Relaxed structures from a DFT study of these cases:
- N on O's site with added F near the interface of amorphous SiO2 on amorphous InGaZnO4
- N on O's site near the interface of amorphous SiO2 on amorphous InGaZnO4

They can include metastable forms and reference structures, such as a clean host or a free molecule. Learned potentials proposed many of the starting structures, and made any amorphous part.

A periodic cell (FGa20In20NO149Si35Zn20, charge +2), relaxed in r2SCAN:
246
Lattice="11 0 0 0 11 0 0 0 26.3236" pbc="T T T"
O 10.054 0.34 0.034
Si 9.309 9.959 0.029
O 7.6 9.966 0.19
O 5.401 1.729 0.251
O 4.367 4.145 0.311
O 6.818 4.207 0.372
Zn 0.405 5.67 0.401
O 4.505 10.068 0.428
Zn 9.42 1.988 0.467
O 2.094 2.497 0.596
O 1.563 7.293 0.586
Ga 6.221 0.207 0.746
O 9.534 5.993 0.908
In 5.475 5.803 0.998
O 1.855 10.266 0.955
O 6.705 7.444 1.197
O 9.993 9.048 1.238
F 7.726 1.284 1.333
Zn 3.045 3.942 1.805
Ga 0.851 8.591 1.795
O 9.315 3.296 1.886
In 8.683 7.503 1.927
In 2.031 1.091 2.079
O 1.173 4.729 2.096
Zn 4.452 9.454 2.484
O 5.947 10.821 2.552
Ga 10.827 3.622 2.789
O 4.365 5.446 2.759
Zn 7.891 2.535 2.897
O 2.433 8.478 2.949
O 10.824 7.372 3
O 0.493 1.948 3.192
O 6.064 2.936 3.23
O 3.193 2.574 3.319
O 3.354 10.937 3.326
Zn 3.663 7.051 3.649
Zn 0.891 5.929 3.662
O 8.161 8.635 3.665
Zn 7.46 10.43 3.715
In 5.032 1.24 3.901
Ga 5.629 4.588 3.88
O 7.067 5.775 3.89
O 0.234 9.94 3.905
O 8.508 1.062 4.109
O 5.04 8.348 4.156
Ga 2.085 9.905 4.219
O 10.439 4.611 4.389
In 10.572 0.8 4.679
Zn 6.789 7.551 4.742
In 10.023 8.332 4.686
O 2.365 6.204 4.903
Ga 2.553 2.24 5.056
In 8.52 5.09 5.271
O 6.317 10.898 5.33
O 1.662 0.639 5.378
O 4.764 4.714 5.514
O 7.219 3.518 5.677
O 4.223 1.826 5.784
O 2.671 9.137 5.787
O 8.746 7.086 5.883
Zn 5.026 9.386 5.897
O 9.241 10.136 5.945
O 10.009 2.159 6.142
O 1.872 3.641 6.07
In 7.859 1.603 6.166
Ga 2.015 7.502 6.237
Zn 10.957 3.837 6.255
Ga 3.138 4.991 6.344
O 0.226 7.677 6.304
N 8.267 10.422 6.666
Ga 5.683 3.753 6.83
O 6.236 7.955 6.827
O 9.536 4.896 7.238
In 2.01 10.583 7.288
O 2.972 6.505 7.421
O 6.112 1.992 7.543
Ga 10.044 6.742 7.453
O 4.301 10.231 7.525
Ga 4.515 1.067 7.557
O 0.015 0.058 7.718
Ga 7.611 8.798 7.698
O 3.939 3.982 7.911
O 6.572 5.059 7.863
Zn 10.364 1.778 8.129
O 2.762 1.329 8.168
O 8.48 2.292 8.341
Zn 5.699 6.745 8.409
O 9.222 8.169 8.392
Ga 8.012 4.108 8.619
Zn 10.616 9.456 8.61
Ga 2.454 3.037 8.652
O 0.613 3.315 8.734
O 1.579 9.007 8.668
O 0.407 6.287 8.761
O 6.959 9.371 9.334
Ga 6.846 1.553 9.357
In 2.339 7.099 9.411
O 4.425 7.738 9.5
O 5.103 0.812 9.59
Ga 10.852 4.775 9.64
In 4.833 9.725 9.626
Zn 4.941 4.248 9.865
O 9.017 4.953 9.916
O 6.693 3.344 9.959
O 3.289 3.082 10.345
O 6.325 6.165 10.496
Zn 1.38 9.8 10.537
O 3.526 5.652 10.588
O 10.494 10.408 10.552
O 7.808 0.716 10.707
In 8.423 9.66 10.836
O 3.202 10.243 10.998
Ga 7.987 5.849 11.238
In 3.602 1.257 11.262
O 0.612 4.993 11.32
O 1.612 8.005 11.286
O 9.82 2.548 11.386
Ga 4.829 6.745 11.422
Zn 2.454 4.329 11.587
O 9.04 7.305 11.631
Ga 10.717 0.973 11.715
In 7.747 2.584 11.829
O 1.449 1.556 11.961
O 5.661 2.106 12.198
O 4.864 8.421 12.222
In 0.287 6.869 12.434
Zn 10.602 3.847 12.607
O 7.623 4.583 12.556
O 7.629 9.473 12.724
In 2.87 8.86 12.994
O 4.636 5.649 13.122
O 10.023 10.979 13.168
O 3.692 1.051 13.397
O 2.516 4.117 13.509
O 2.262 6.798 13.532
Zn 8.604 7.915 13.502
O 10.228 5.502 13.635
Zn 8.039 0.138 13.695
Si 5.256 1.462 13.661
O 10.486 8.374 13.661
Ga 5.864 9.168 13.659
O 1.441 10.151 13.787
O 6.069 0.057 13.874
O 8.296 2.033 13.938
In 6.141 4.363 14.04
Si 3.199 5.546 13.989
In 1.914 1.98 14.073
O 10.889 2.653 14.118
Si 10.885 9.889 14.072
O 6.9 7.853 14.527
O 4.193 9.131 14.677
O 5.466 2.601 14.75
Si 9.493 2.523 14.954
Si 9.841 5.419 15.218
O 9.079 4.009 15.461
O 3.562 5.587 15.55
O 8.83 6.65 15.582
O 10.268 10.068 15.563
O 6.466 5.441 15.665
Si 7.196 6.832 15.79
O 2.089 1.957 16.058
O 0.199 5.506 16.069
O 9.707 1.534 16.201
Si 4.107 9.648 16.242
O 5.399 10.584 16.419
O 2.764 10.46 16.585
O 7.909 10.721 16.602
Si 9.507 10.99 16.656
O 4.487 3.68 17.07
Si 3.719 5.081 17.091
Si 2.499 0.952 17.228
O 6.772 7.511 17.183
O 4.279 8.418 17.256
Si 6.541 0.147 17.392
O 6.377 1.752 17.501
Si 0.664 5.41 17.614
O 2.213 4.95 17.689
O 3.839 1.38 18.045
Si 5.013 2.488 18.006
O 4.623 6.049 18.028
Si 5.362 7.48 18.008
O 10.061 10.662 18.117
O 0.512 6.898 18.243
O 1.352 0.877 18.359
O 10.673 4.396 18.394
O 6.445 10.505 18.875
Si 10.948 0.623 19.083
O 10.063 1.966 19.244
O 5.346 3.073 19.474
O 5.778 8.035 19.478
O 2.499 8.026 19.599
Si 10.359 3.48 19.691
Si 1.05 7.303 19.705
Si 5.801 9.579 20.034
O 4.235 9.876 20.353
O 3.111 4.043 20.495
O 0.047 8.319 20.463
O 0.175 10.947 20.521
O 0.659 3.413 20.643
O 9.106 4.058 20.56
O 1.216 5.953 20.568
Si 4.685 3.817 20.725
O 5.306 5.305 20.927
Si 3.217 8.736 20.874
Si 1.71 4.523 21.108
Si 0.486 9.61 21.356
O 6.57 9.811 21.427
O 3.924 7.557 21.749
O 2.057 9.463 21.736
O 4.904 2.923 22.054
Si 8.751 3.867 22.126
Si 4.927 6.345 22.106
O 7.513 2.864 22.335
O 6.322 6.979 22.568
O 1.8 4.67 22.716
O 10.688 9.654 22.744
O 10.094 3.354 22.87
O 8.361 5.258 22.883
O 8.762 7.86 22.866
Si 6.106 2.44 23.015
Si 6.634 10.349 22.967
O 6.034 0.842 23.149
O 4.277 5.455 23.32
Si 7.732 6.694 23.256
O 8.228 10.439 23.293
Si 9.318 9.262 23.457
Si 2.88 4.861 23.89
O 5.877 9.39 24.015
Si 10.484 3.341 24.432
O 5.934 3.184 24.458
O 2.982 3.374 24.575
O 0.647 2.244 24.712
O 2.368 6.052 24.901
O 7.466 6.639 24.881
O 9.564 9.039 25.041
O 10.783 4.798 25.1
O 2.794 0.654 25.215
O 9.057 2.992 25.197
O 2.691 8.898 25.175
Si 2.154 2.176 25.315
In 6.235 8.356 25.68
In 8.546 4.979 25.77
Si 2.765 7.37 25.767
Si 2.986 10.253 26.039
Si 5.618 3.225 26.051
O 4.326 7.225 26.244

A periodic cell (FGa20In20NO149Si35Zn20), relaxed in r2SCAN:
246
Lattice="11 0 0 0 11 0 0 0 26.3236" pbc="T T T"
O 10.049 0.361 0.105
Si 9.315 9.97 0.071
O 7.605 9.97 0.195
O 4.347 4.097 0.344
O 5.449 1.7 0.366
O 6.791 4.22 0.359
O 4.565 10.045 0.429
Zn 0.355 5.706 0.524
Zn 9.42 2.011 0.566
O 2.054 2.501 0.639
O 1.515 7.331 0.616
Ga 6.29 0.184 0.893
In 5.434 5.797 0.996
O 9.476 6.035 0.951
O 1.877 10.279 0.967
O 6.639 7.46 1.215
O 9.97 9.032 1.263
F 7.768 1.274 1.438
Zn 3.001 3.948 1.846
Ga 0.834 8.627 1.921
O 9.292 3.315 1.98
In 8.61 7.536 1.984
In 1.964 1.063 2.115
O 1.137 4.743 2.184
Zn 4.566 9.389 2.603
O 6.046 10.749 2.683
O 4.322 5.417 2.751
Ga 10.819 3.602 2.879
O 2.52 8.449 2.936
Zn 7.92 2.48 3.055
O 10.81 7.361 3.061
O 0.446 1.908 3.244
O 6.071 2.963 3.193
O 3.131 2.564 3.329
O 3.388 10.937 3.268
Zn 3.613 6.99 3.715
O 8.111 8.623 3.72
O 0.386 9.935 3.696
In 5.002 1.282 3.804
Zn 0.835 5.926 3.817
Ga 5.617 4.599 3.858
O 7.119 5.691 3.879
O 8.504 1.058 4.249
O 5.084 8.188 4.178
Ga 2.185 9.876 4.207
Zn 7.361 10.392 4.283
O 10.456 4.522 4.503
In 10.581 0.68 4.705
In 9.972 8.371 4.703
Zn 6.847 7.44 4.838
O 2.323 6.247 5.01
Ga 2.587 2.258 5.105
In 8.491 4.952 5.319
O 1.768 0.602 5.419
O 5.662 10.938 5.419
O 4.865 4.854 5.521
O 4.383 2.184 5.71
O 7.261 3.309 5.767
O 2.742 9.102 5.777
O 8.744 6.96 5.856
Zn 4.892 9.11 5.958
O 1.938 3.645 6.144
O 9.724 10.047 6.063
O 10.219 1.972 6.313
Ga 3.202 5.047 6.311
O 0.171 7.62 6.282
N 8.241 10.286 6.314
In 8.079 1.479 6.443
Zn 10.997 3.743 6.391
Ga 1.969 7.58 6.486
Ga 5.655 3.633 6.786
O 6.282 7.908 6.869
Ga 4.806 0.809 6.982
O 9.514 4.794 7.269
Ga 9.968 6.665 7.445
In 2.223 10.588 7.365
O 3.052 6.481 7.46
Ga 7.646 8.965 7.582
O 4.369 10.109 7.649
O 6.187 1.761 7.721
O 6.606 4.951 7.836
Zn 10.634 9.384 7.829
O 3.131 1.337 7.943
O 4.037 4.011 7.886
Zn 10.475 1.685 8.34
O 9.206 8.177 8.342
O 1.609 8.731 8.277
O 0.437 0.055 8.365
Zn 5.802 6.699 8.41
O 8.599 2.216 8.478
Ga 2.57 2.963 8.47
Ga 8.018 4.01 8.628
O 0.716 3.276 8.684
O 0.402 6.196 8.682
O 7.005 9.588 9.227
In 2.361 6.986 9.416
O 4.444 7.694 9.51
Ga 6.726 1.41 9.579
Ga 10.881 4.7 9.608
In 4.847 9.675 9.743
Zn 4.922 4.139 9.799
O 9.035 4.896 9.92
O 6.684 3.292 9.958
Zn 1.109 9.713 10.135
O 5.135 0.656 10.17
O 3.24 3.007 10.248
O 6.428 6.304 10.438
O 3.614 5.567 10.553
In 8.493 9.576 10.701
O 10.414 10.398 10.727
O 2.9 10.158 10.832
O 7.849 0.766 10.954
O 1.496 7.983 11.107
In 3.324 1.151 11.161
Ga 8.055 5.918 11.188
O 0.663 5.005 11.265
Ga 4.869 6.762 11.345
O 9.919 2.596 11.355
Zn 2.485 4.274 11.513
O 9.122 7.363 11.562
Ga 10.675 0.951 11.756
In 7.872 2.8 11.785
O 1.386 1.619 12.006
O 4.811 8.505 12.082
O 5.824 2.556 12.421
In 0.233 6.907 12.355
Zn 10.751 3.847 12.603
O 7.677 4.754 12.564
O 7.563 9.429 12.558
In 2.778 8.936 12.795
O 4.632 5.732 13.081
Zn 7.969 0.267 13.2
O 3.717 1.174 13.231
O 9.987 0.059 13.277
O 2.512 4.178 13.45
O 2.249 6.874 13.423
Zn 8.571 7.991 13.457
Ga 5.831 9.246 13.524
Si 5.259 1.579 13.631
O 10.292 5.502 13.607
O 10.456 8.412 13.641
O 6.055 0.147 13.667
O 1.413 10.177 13.772
O 8.3 2.104 13.871
In 6.07 4.268 13.924
Si 3.183 5.626 13.909
In 1.953 2.04 14.063
O 10.915 2.685 14.146
Si 10.858 9.917 14.093
O 6.826 7.918 14.45
O 4.154 9.248 14.536
Si 9.482 2.531 14.915
O 5.313 2.57 14.878
Si 9.802 5.435 15.156
O 9.073 4.02 15.442
O 8.75 6.656 15.437
O 6.384 5.443 15.509
O 3.474 5.631 15.496
O 10.305 10.045 15.617
Si 7.112 6.83 15.651
O 2.096 2.03 16.049
O 0.105 5.574 16.089
Si 4.105 9.724 16.109
O 9.67 1.536 16.167
O 5.4 10.659 16.318
O 2.769 10.528 16.518
Si 9.49 10.996 16.64
O 7.899 10.716 16.652
Si 3.649 5.13 17.035
O 4.446 3.75 17.092
O 6.729 7.468 17.087
O 4.279 8.484 17.117
Si 2.502 0.999 17.194
Si 6.513 0.196 17.345
O 6.368 1.803 17.482
Si 0.603 5.443 17.611
O 2.149 4.973 17.653
Si 5.32 7.527 17.901
O 3.836 1.417 18.025
Si 5 2.537 17.978
O 4.524 6.13 17.967
O 10.051 10.701 18.117
O 1.351 0.91 18.326
O 0.482 6.927 18.26
O 10.632 4.439 18.437
O 6.351 10.566 18.835
Si 10.955 0.648 19.063
O 10.072 1.99 19.262
O 5.733 8.082 19.376
O 5.332 3.092 19.466
O 2.487 8.05 19.602
Si 10.338 3.502 19.724
Si 1.041 7.321 19.71
Si 5.765 9.603 19.986
O 4.211 9.892 20.371
O 3.093 4.029 20.51
O 0.035 8.33 20.474
O 0.21 10.961 20.497
O 9.087 4.05 20.62
O 1.228 5.973 20.573
O 0.637 3.442 20.677
Si 4.673 3.82 20.725
O 5.272 5.315 20.929
Si 3.206 8.742 20.886
Si 1.705 4.542 21.126
Si 0.479 9.628 21.354
O 6.565 9.791 21.374
O 3.923 7.563 21.75
O 2.044 9.458 21.755
O 4.91 2.935 22.057
Si 4.917 6.346 22.123
Si 8.743 3.872 22.193
O 7.508 2.865 22.409
O 6.326 6.961 22.561
O 1.793 4.703 22.729
O 10.661 9.686 22.727
O 10.088 3.371 22.941
O 8.355 5.269 22.938
O 8.759 7.865 22.908
Si 6.616 10.32 22.925
Si 6.082 2.414 23.037
O 5.999 0.81 23.088
O 4.263 5.464 23.341
Si 7.715 6.708 23.304
O 8.206 10.443 23.258
Si 9.307 9.286 23.47
Si 2.856 4.891 23.922
O 5.882 9.343 23.968
O 5.872 3.09 24.502
Si 10.477 3.345 24.509
O 2.939 3.404 24.607
O 0.639 2.234 24.746
O 2.336 6.094 24.904
O 7.431 6.662 24.917
O 9.587 9.104 25.047
O 10.787 4.794 25.19
O 2.701 8.923 25.204
O 2.831 0.684 25.261
O 9.051 2.995 25.268
Si 2.143 2.188 25.363
In 6.145 8.421 25.729
In 8.53 4.999 25.815
Si 2.717 7.396 25.807
Si 5.608 3.183 26.108
Si 3.024 10.268 26.084
O 4.282 7.212 26.256

A periodic cell (FGa20In20NO149Si35Zn20, charge +1, net moment 1 μB), relaxed in r2SCAN:
246
Lattice="11 0 0 0 11 0 0 0 26.3236" pbc="T T T"
O 7.723 10.06 0.233
Si 9.427 10.059 0.189
O 6.772 4.231 0.279
O 4.631 10.019 0.307
O 4.315 4.07 0.403
O 5.435 1.721 0.483
Zn 0.398 5.677 0.501
O 10.203 0.421 0.646
O 1.998 2.32 0.634
O 1.591 7.286 0.568
Zn 9.307 2.092 0.666
O 1.886 10.08 0.726
Ga 6.304 0.173 0.83
O 9.51 5.967 0.945
In 5.455 5.8 0.995
O 6.673 7.491 1.194
O 10.033 8.915 1.176
F 7.745 1.256 1.566
In 1.209 0.732 1.786
Zn 2.881 3.822 1.792
In 8.652 7.489 1.937
Ga 0.941 8.579 1.876
O 9.252 3.339 2.123
O 1.117 4.744 2.163
Zn 4.428 9.461 2.483
O 5.936 10.776 2.639
O 4.42 5.521 2.755
Ga 10.828 3.638 2.935
O 2.678 8.495 2.866
O 3.231 0.117 2.97
O 6.123 3.018 3.14
O 10.942 7.403 3.088
Zn 7.939 2.494 3.239
O 0.572 10.136 3.221
In 4.772 1.49 3.336
O 0.492 1.97 3.313
O 3.212 2.921 3.482
O 8.212 8.636 3.638
Zn 3.724 7.056 3.72
Ga 5.631 4.628 3.836
Zn 7.479 10.412 3.773
O 7.138 5.723 3.892
Zn 0.906 5.928 3.881
Ga 2.243 10.003 4.094
O 5.144 8.302 4.236
O 8.544 0.958 4.304
O 10.503 4.545 4.561
In 10.653 0.638 4.726
In 10.011 8.291 4.748
Zn 6.872 7.503 4.8
O 2.483 6.199 4.957
Ga 2.623 2.204 5.066
In 8.53 5.03 5.331
O 1.76 0.565 5.356
O 4.373 1.563 5.497
O 4.883 4.628 5.515
O 7.365 3.326 5.698
O 2.678 9.084 5.655
O 6.605 10.293 5.656
O 8.648 7.049 5.861
O 10.361 9.935 5.902
O 0.215 7.105 6.08
Zn 4.866 8.989 6.053
O 2.017 3.554 6.25
Ga 3.249 5.02 6.29
In 8.168 1.533 6.434
O 10.277 1.946 6.364
Zn 0.028 3.747 6.418
Ga 1.946 7.545 6.43
N 7.504 10.449 6.654
Ga 5.811 3.691 6.836
O 6.201 7.8 6.985
Ga 4.616 0.953 7.244
O 9.519 4.819 7.292
In 2.12 10.553 7.251
O 3.032 6.445 7.446
Ga 10.014 6.666 7.46
O 6.138 1.885 7.612
O 4.344 10.153 7.551
Ga 7.537 8.819 7.75
O 6.704 5.007 7.814
Zn 10.561 9.504 7.787
O 4.106 3.97 7.892
O 2.943 1.351 7.952
O 1.516 8.679 8.083
O 9.232 8.21 8.263
Zn 10.483 1.698 8.423
Ga 2.514 3.051 8.412
O 0.46 0.058 8.514
O 8.575 2.236 8.472
Zn 5.745 6.649 8.512
O 0.661 3.333 8.697
Ga 8.056 4.052 8.663
O 0.369 6.251 8.768
In 2.309 7.032 9.39
O 6.94 9.292 9.447
Ga 6.691 1.507 9.492
O 4.361 7.71 9.528
Ga 10.854 4.743 9.652
Zn 4.873 4.151 9.849
In 4.818 9.675 9.756
O 5.03 0.726 9.864
O 6.66 3.337 9.949
O 9.019 4.932 9.969
O 3.169 3.045 10.218
Zn 1.034 9.796 10.154
O 6.334 6.219 10.482
O 3.538 5.592 10.564
O 7.722 0.752 10.82
O 2.885 10.177 10.793
O 10.34 10.416 10.839
In 8.397 9.677 10.883
In 3.265 1.18 11.082
O 1.431 8.046 11.084
Ga 7.981 5.888 11.248
O 0.601 5.015 11.317
O 9.828 2.565 11.412
Ga 4.795 6.769 11.375
Zn 2.42 4.291 11.517
O 9.018 7.35 11.647
In 7.79 2.68 11.835
Ga 10.63 0.957 11.858
O 1.34 1.638 11.991
O 4.8 8.541 12.075
O 5.747 2.505 12.369
In 0.186 6.941 12.352
Zn 10.628 3.878 12.618
O 7.638 4.67 12.585
In 2.751 8.96 12.786
O 7.6 9.505 12.789
O 4.603 5.747 13.091
O 3.655 1.132 13.155
O 9.962 0.081 13.402
O 2.491 4.189 13.45
O 2.226 6.888 13.394
Zn 8.55 7.939 13.546
Si 5.174 1.561 13.597
O 10.25 5.533 13.631
Ga 5.794 9.23 13.567
O 5.985 0.15 13.718
Zn 7.957 0.216 13.715
O 10.442 8.419 13.683
O 1.397 10.19 13.77
In 6.015 4.26 13.925
Si 3.148 5.64 13.912
In 1.932 2.071 14.031
O 8.252 2.115 13.986
O 10.882 2.706 14.145
Si 10.861 9.912 14.151
O 6.719 7.815 14.426
O 4.114 9.223 14.55
O 5.196 2.576 14.824
Si 9.486 2.561 14.975
Si 9.785 5.468 15.186
O 8.701 6.674 15.439
O 9.091 4.045 15.509
O 3.449 5.641 15.497
O 6.382 5.362 15.55
Si 7.05 6.782 15.657
O 10.352 10.036 15.695
O 2.128 2.051 16.005
O 0.086 5.647 16.108
Si 4.069 9.705 16.123
O 9.716 1.548 16.208
O 5.392 10.606 16.324
O 2.749 10.537 16.512
O 7.9 10.756 16.544
Si 9.505 0.008 16.671
Si 3.624 5.115 17.032
O 4.433 3.74 17.083
O 6.673 7.456 17.072
O 4.223 8.471 17.142
Si 2.484 1.019 17.164
Si 6.515 0.18 17.316
O 6.337 1.783 17.453
O 2.124 4.94 17.64
Si 0.598 5.471 17.622
Si 5.278 7.512 17.908
O 3.805 1.418 18.03
Si 4.981 2.528 17.972
O 4.489 6.112 17.977
O 1.282 0.954 18.239
O 9.97 10.733 18.18
O 0.547 6.953 18.277
O 10.605 4.49 18.452
O 6.422 10.533 18.802
Si 10.935 0.695 19.061
O 10.049 2.032 19.283
O 5.737 8.064 19.37
O 5.342 3.088 19.454
O 2.569 8.024 19.641
Si 10.329 3.545 19.737
Si 1.101 7.341 19.729
Si 5.819 9.587 19.965
O 3.11 4.082 20.441
O 4.279 9.901 20.378
O 0.294 0.021 20.476
O 0.104 8.388 20.452
O 1.228 6.003 20.62
O 0.644 3.468 20.666
Si 4.679 3.841 20.699
O 9.092 4.097 20.654
O 5.311 5.32 20.937
Si 3.282 8.748 20.911
Si 1.728 4.554 21.104
Si 0.559 9.683 21.323
O 6.641 9.76 21.343
O 2.115 9.49 21.75
O 4.004 7.584 21.8
O 4.862 2.956 22.045
Si 4.981 6.343 22.146
Si 8.751 3.923 22.224
O 7.448 3.01 22.459
O 6.407 6.943 22.581
O 1.854 4.636 22.708
O 10.731 9.759 22.683
Si 6.686 10.357 22.867
O 6.016 0.828 22.98
Si 6.039 2.432 23.018
O 10.055 3.309 22.96
O 8.497 5.347 22.999
O 8.818 7.985 23.077
O 8.27 10.573 23.173
O 4.316 5.442 23.355
Si 7.797 6.773 23.35
Si 9.388 9.458 23.474
Si 2.902 4.837 23.905
O 6.017 9.391 23.964
O 5.782 2.989 24.527
Si 10.476 3.255 24.517
O 2.937 3.364 24.635
O 0.638 2.139 24.72
O 2.353 6.029 24.877
O 7.479 6.686 24.954
O 2.827 8.834 25.045
O 9.78 9.544 25.033
O 2.875 0.634 25.158
O 10.78 4.705 25.202
Si 2.151 2.114 25.337
O 9.053 2.898 25.299
Si 2.775 7.343 25.735
In 6.165 8.405 25.699
In 8.553 4.977 25.775
Si 3.084 10.195 25.928
Si 5.564 3.177 26.125
O 4.343 7.165 26.181

A periodic cell (Ga20In20NO149Si35Zn20, charge +4, net moment 1 μB), relaxed in r2SCAN:
245
Lattice="11 0 0 0 11 0 0 0 26.3236" pbc="T T T"
O 6.88 4.517 0.1
Si 9.32 10.02 0.098
Zn 8.736 2.013 0.192
O 7.654 10.047 0.243
O 6.706 1.879 0.347
Zn 0.661 5.79 0.413
O 4.503 10.378 0.357
O 9.893 0.507 0.47
O 1.922 2.478 0.646
O 4.622 3.708 0.643
O 1.699 7.471 0.559
Ga 6.173 0.141 0.652
O 1.779 10.365 0.698
In 5.473 5.847 0.985
O 6.973 7.323 1.019
O 10.048 8.966 1.096
O 9.753 5.789 1.224
In 0.729 0.994 1.529
O 9.21 3.071 1.766
Ga 0.944 8.764 1.822
Zn 2.97 3.788 1.868
O 1.213 4.851 2.118
In 8.851 7.465 2.052
O 6.029 0.035 2.458
Ga 10.558 4.04 2.536
Zn 4.459 9.679 2.583
O 4.337 5.612 2.683
O 2.59 8.743 2.842
Zn 7.871 2.645 2.964
O 10.918 7.654 3.126
O 0.448 10.517 3.056
O 0.433 2.363 3.252
O 3.448 0.15 3.396
O 3.402 2.963 3.628
O 6.169 3.057 3.569
Zn 3.611 7.229 3.622
O 8.194 8.713 3.606
Zn 7.44 10.462 3.688
In 4.921 1.433 3.877
Ga 5.491 4.748 3.868
O 7.042 5.775 3.89
Zn 0.775 6.05 3.911
Ga 2.049 10.23 4.047
O 8.406 1.202 4.149
O 5.11 8.423 4.138
O 10.17 4.845 4.157
In 10.441 0.851 4.545
Ga 1.873 2.604 4.535
Zn 6.844 7.613 4.742
O 2.377 6.49 4.899
In 9.978 8.44 4.869
O 6.12 0.052 5.091
O 1.506 0.943 5.303
In 8.463 5.124 5.332
O 4.777 4.911 5.534
O 1.62 9.328 5.555
O 9.755 10.283 5.715
O 1.624 3.964 5.774
Zn 5.029 9.516 5.78
O 8.511 7.163 5.853
In 7.332 1.389 6.124
Ga 3.026 5.182 6.156
O 0.102 7.137 6.153
O 10.206 2.343 6.256
O 7.406 3.56 6.376
Ga 1.81 7.759 6.472
O 5.324 2.055 6.747
Zn 0.049 4.047 6.849
O 3.814 10.433 6.911
Ga 5.494 3.918 6.966
O 6.086 8.281 6.963
N 9.308 1.811 7.09
In 1.731 10.772 7.171
O 9.438 5.072 7.337
O 3.043 6.676 7.37
Ga 9.852 6.965 7.513
Zn 9.589 10.472 7.628
O 3.685 4.133 7.672
Ga 4.394 0.892 7.79
O 7.541 10.946 7.909
O 6.327 5.22 8.014
Zn 5.19 6.814 8
Ga 7.338 8.986 8.081
O 9.134 8.563 8.169
O 1.561 8.832 8.217
O 9.255 2.425 8.276
Ga 7.905 4.139 8.345
O 2.705 1.4 8.444
O 0.139 0.186 8.451
Ga 2.557 3.244 8.726
O 0.723 3.62 8.776
O 0.157 6.532 8.894
O 6.785 2.81 9.303
O 5.127 0.448 9.445
Ga 6.957 0.952 9.423
In 2.247 7.181 9.408
Zn 10.87 1.841 9.486
O 4.392 7.605 9.583
Ga 10.66 4.978 9.665
Zn 0.45 9.432 9.746
O 8.813 4.823 9.899
O 6.914 8.899 9.873
In 4.983 9.446 10.313
O 3.395 3.118 10.408
Zn 5.357 3.666 10.41
O 3.035 5.785 10.741
In 3.014 1.073 10.816
O 6.05 5.462 10.817
O 10.097 10.182 10.819
O 7.548 0.405 11.044
O 1.008 1.375 11.053
O 1.316 8.144 11.148
O 3.232 10.099 11.119
O 0.408 4.906 11.345
Ga 7.825 5.602 11.317
Ga 4.629 6.503 11.31
O 9.679 2.281 11.379
In 8.312 9.352 11.368
Zn 2.303 4.274 11.601
O 8.652 7.174 11.793
Ga 10.547 0.653 11.91
In 7.731 2.214 12.105
O 5.629 2.534 12.054
O 4.869 8.195 12.159
In 0.335 6.814 12.438
Zn 10.357 3.758 12.544
O 7.758 4.305 12.673
In 2.728 8.94 12.821
O 3.317 1.421 12.925
O 4.513 5.607 13.145
Si 4.908 1.685 13.311
O 7.481 9.333 13.371
O 9.88 10.861 13.418
O 5.754 0.35 13.499
O 2.238 6.929 13.529
O 2.275 4.295 13.563
O 10.266 5.421 13.647
O 10.405 8.252 13.648
Ga 5.796 8.602 13.719
Zn 8.579 7.602 13.764
O 1.348 10.089 13.805
O 10.98 2.441 13.913
In 6.037 4.345 13.969
Si 3.116 5.647 14.023
O 8.299 1.869 14.164
Si 10.822 9.742 14.163
Zn 7.482 0.074 14.351
In 2.105 2.357 14.368
O 6.675 7.108 14.417
O 4.835 2.753 14.511
O 4.235 9.077 14.6
Si 9.679 2.325 14.944
Si 9.952 5.296 15.232
O 9.411 3.811 15.532
O 3.525 5.637 15.58
O 8.803 6.427 15.582
O 10.336 9.767 15.722
O 6.613 4.901 15.819
Si 7.159 6.38 15.826
O 10.063 1.336 16.145
O 0.279 5.619 16.07
Si 4.239 9.681 16.137
O 5.589 10.577 16.243
O 2.052 2.063 16.304
O 2.945 10.575 16.423
O 8 10.842 16.471
Si 9.647 10.867 16.673
O 4.416 3.686 17.106
Si 3.681 5.106 17.122
O 6.764 7.288 17.085
O 4.408 8.502 17.211
Si 6.615 0.206 17.326
Si 2.588 0.922 17.291
O 6.384 1.799 17.438
Si 0.676 5.528 17.637
O 2.195 4.993 17.744
Si 5.039 2.53 18.026
O 4.583 6.091 18.039
Si 5.404 7.471 17.967
O 3.922 1.357 18.115
O 10.019 10.631 18.206
O 0.572 7.017 18.263
O 1.461 0.563 18.375
O 10.646 4.546 18.397
O 6.573 10.52 18.779
Si 0.017 0.594 19.071
O 10.287 2.025 19.051
O 5.913 8.054 19.394
O 5.415 3.159 19.467
Si 10.439 3.513 19.623
O 2.61 8.071 19.6
Si 1.133 7.405 19.721
Si 5.931 9.594 19.953
O 4.374 9.924 20.25
O 9.114 3.901 20.48
O 3.193 4.208 20.455
O 0.175 8.46 20.481
O 0.192 0.08 20.579
O 0.731 3.514 20.593
O 1.252 6.064 20.608
Si 4.758 3.942 20.706
Si 3.346 8.825 20.834
O 5.427 5.408 20.953
Si 1.775 4.623 21.084
Si 0.635 9.747 21.363
O 6.689 9.792 21.358
O 4.064 7.676 21.748
O 2.22 9.623 21.675
O 4.926 3.047 22.043
Si 8.812 3.979 22.057
Si 5.041 6.449 22.131
O 7.527 3.104 22.486
O 8.561 5.514 22.515
O 1.889 4.707 22.703
O 6.417 7.08 22.677
O 10.161 3.529 22.841
O 8.868 8.129 22.771
O 10.908 9.789 22.792
Si 6.795 10.452 22.847
O 6.095 0.903 22.927
Si 6.111 2.505 22.985
Si 7.95 6.858 23.104
O 8.395 10.703 23.066
O 4.353 5.56 23.334
Si 9.45 9.522 23.362
Si 2.923 5.03 23.885
O 6.179 9.565 24.054
Si 10.54 3.494 24.4
O 5.776 2.991 24.512
O 0.668 2.359 24.681
O 2.958 3.656 24.785
O 2.411 6.277 24.821
O 7.87 6.764 24.752
O 9.623 9.434 24.968
O 2.876 0.884 25.13
O 9.082 3.192 25.113
O 10.87 4.933 25.129
O 2.883 9.06 25.087
Si 2.158 2.353 25.341
In 6.496 8.274 25.543
Si 2.881 7.554 25.717
In 8.76 5.202 25.832
Si 3.013 10.458 25.932
Si 5.906 3.232 26.091
O 4.464 7.298 26.153
